Computed values

compound  symmetry  method  result
RuTa2O7  Cm  r2SCAN+rVV10  mass per unit volume 7.15 g/cm³; energy above the lowest-energy combination of other phases 134 meV/atom; E_coh 6.76 eV atom⁻¹; electronic density of states at the Fermi level N(E_F) 0.11 per eV per atom
SnAs2O5  P2/c, no. 13  r2SCAN+rVV10  enthalpy of formation -1.43 eV atom⁻¹